At the r²SCAN+U level, Ba2CrTaO6 (Fm-3m, #225) shows a formation energy of -3.18 eV/atom. At the r²SCAN+rVV10 level, C13H10ClN3OS (P-1, #2) shows a formation energy of -0.08 eV/atom.